Within hybrid DFT (HSE06), ordered Hf0.75Zr0.25O2 in C2/m (remark: without LO-TO splitting) is found to have a highest phonon wavenumber at q = 0 (without LO–TO splitting) of 799 cm^-1. Within DFT-PBEsol, SrCa2F6 in P-31m is found to have a total (electronic + ionic) dielectric constant of 7.7.